Computed values

amorphous TiO2 with 4.1 OH per nm², reaction Ru(tmm)(CO)3 → Ru(tmm)(CO)2* + CO (Ru(tmm)(CO)3 = tricarbonyl(trimethylenemethane)ruthenium) at a full inhibitor layer of bis(dimethylamino)dimethylsilane (bound by SiMe2(NMe2)2 + H* → SiC4H12N* + C2H7N; 2.0 per nm²), 1.46 nm² cell by optB88-vdW//r2SCAN+rVV10 (remark: not checked against measurements; one patch of a glass that a learned potential made) => TS energy relative to separated reactants 1.08 eV, activation energy from the adsorbed state 1.87 eV, shift of the transition-state energy by the inhibitor, inhibited less uninhibited surface, each at its best site 0.36 eV, energy change of reaction from isolated reactants to adsorbed products 0.86 eV, reaction energy from the separated reactants to the separated products 1.16 eV
oxygen vacancy near the a-HfO2/a-InGaZnO4 interface, depth in a-InGaZnO4 = 1.0 Å, relative to interface 1 by hybrid DFT (HSE06) (remark: one site in one model; a metastable level; the glass itself may hold the carrier; this method missed its lab check) => Fermi level above the amorphous InGaZnO4 VBM at which charge states +1 and 0 have equal formation energy 2.56 eV
reaction of aqueous Sb(OH)3 with HF to form SbF(OH)2(H2O) by DLPNO-CCSD(T)/CBS//B3LYP-D4 plus ωB97M-V/SMD solvation with no outer waters (remark: not checked against measurements, and ωB97M-V/SMD's mean absolute error on binding constants is 8.1 log units) => base-10 logarithm of the equilibrium constant at 25 °C 3.6
alpha-quartz silica [P3_221], P-on-O substitution (PO), charge 0, C1 symmetry, atom: the defect's P, with 2 Si as neighbours by DFT (r2SCAN) => largest principal self-force constant with all other atoms frozen 22.8 eV/Å², on-site force constant along the intermediate principal axis (all other atoms fixed) 15.4 eV/Å², on-site force constant along the softest direction (all other atoms fixed) 3.31 eV/Å²
pre-reaction complex for the gas-phase abstraction reaction HfCl4 + CH3 → HfCl3 + CH3Cl, doublet spin state by PBE0-D3(BJ)//ωB97X-D3(BJ) (remark: not checked against measurements; strong spin-orbit coupling is left out) => relative enthalpy at 298 K (vs. separated reactants) -18.0 kJ/mol
wurtzite zinc oxide [P6_3mc], Ga-on-Zn substitution (GaZn), defect charge +1, concentration 1e20 cm⁻³, carrier-phonon scattering not included by PBEsol (partly with r2SCAN force constants) + T-matrix and Boltzmann transport (remark: the same calculation in r2SCAN missed its lab check on dopants that give free carriers; the defect's scattering is probably a little low; the longest shear waves are probably too slow) => mode-averaged phonon-defect scattering rate at ν = 0.5 THz 0.0080 ns⁻¹, mode-averaged phonon-defect scattering rate at ν = 1 THz 0.12 ns⁻¹
CaTiO3 perovskite with 2 Ta on Ti sites and 1 calcium vacancy per 8 f.u., minimum-energy configuration among those sampled, fully optimized, P1 symmetry, a ≤ b ≤ c in pseudocubic notation by PBEsol on r2SCAN+rVV10 geometries (remark: not checked against measurements) => mean Born effective charge Z*aa of Ti 6.88 e, average Z*bb(Ti) 6.65 e, mean Born effective charge Z*cc of Ti 6.41 e, mean Born effective charge Z*aa of O -3.06 e, average Z*bb(O) -3.00 e, mean Born effective charge Z*cc of O -2.98 e
gaseous SnMe3(acac), name: (acetylacetonato)trimethyltin by ωB97X-D3(BJ) => zero-point energy 6.038 eV
the reaction CHCHCHC* → CHCHCH* + C* on Si-terminated tetragonal MoSi2(112) by rev-vdW-DF2 => r‡(C–C), breaking bond 2.07 Å, rigid-slab imaginary frequency at the first-order saddle point, given as a positive number 360 cm^-1, net Bader charge of the adsorbate at the transition state -3.38 e, zero-point energy correction to the forward activation energy -0.08 eV
Ta (tantalum) [Im-3m], substitutional H (H_Ta) in the off-centre configuration by RPBE + defect scattering theory => dilute-limit defect resistivity per at.% 5.81 μΩ cm per at.%
low-density a-InGaZnO4 (ρ = 5.53 g/cm³), O atom (bonded to 3 In and 1 Zn; 3.71 Å from the defect) at an O vacancy (charge +2; the missing O was bonded to 2 Ga and 3 Zn; nearest metals Zn at 2.1 Å, Ga at 2.2 Å, Zn at 2.4 Å, Zn at 2.4 Å and Ga at 2.8 Å) by DFT (r2SCAN) (remark: not checked against measurements; a learned potential made the glass; includes a lasting rearrangement of the glass; without the cell's charged background, about 0.2 eV higher per unit of positive charge; with the core hole its sign may differ) => initial-state O 1s core-level binding energy shift relative to the O average in the defect-free film 0.24 eV, change in the atom's initial-state O 1s binding energy on introducing the defect -0.03 eV
the gas-phase reaction AsH2(iPr) → AsH2 + iPr by a collision-limit estimate on ωB97M-V//PBE0-D3(BJ) (remark: not checked against measurements) => log₁₀ of the upper-bound high-pressure-limit rate coefficient in s⁻¹ at 200 °C -7.6, log₁₀ of the upper-bound high-pressure-limit rate coefficient in s⁻¹ at 300 °C -3.0, log₁₀ of the upper-bound high-pressure-limit rate coefficient in s⁻¹ at 400 °C 0.2
β-silicon nitride, C-on-Si substitution complexed with a P-on-Si substitution (CSi–PSi), charge -3, C1 symmetry, local vibrational mode: the 5th highest of 5 found about its light atoms, in a phonon gap by DFT (r2SCAN) (remark: the defect has a further local mode, which wasn't calculated; further local modes may be missing; may lie within the host's longitudinal optical band) => fraction of the mode's kinetic energy on one N atom 1.50 Å from the defect C atom 0.23, fraction of the mode's kinetic energy on a Si atom 1.91 Å from the defect's C atom 0.13, mode kinetic energy fraction on the defect C 0.10, fraction of the mode's kinetic energy on one N atom 1.54 Å from the defect C atom 0.09, squared amplitude of the normalized mass-weighted eigenvector on a N atom close to the defect 0.04, squared amplitude of the normalized mass-weighted eigenvector on a Si atom close to the defect 0.03
Σ9 (114)[1-10] symmetric tilt grain boundary in CsCl-type NiAl by DFT-PBEsol (remark: not checked against measurements) => work of separation (W_sep) 3.87 J m⁻²
InAs (indium arsenide) [F-43m], arsenic replacing indium at the intrinsic stacking fault on the (111) plane, net charge 0 e by r2SCAN (VASP) (remark: not checked against measurements) => ΔE_seg (site adjacent to the fault plane, nearest position, negative = segregation favored) -0.052 eV, change in the fault energy per 1% of sites (of the In sites, estimated for a dilute random solution) -0.9 mJ/m²
gas-phase reaction Cu(hfac)(C2H4) → Cu(hfac) + C2H4, hfac: hexafluoroacetylacetonato by CCSD(T)//PBE0-D3(BJ) => enthalpy of bond dissociation at 298 K 168.7 kJ/mol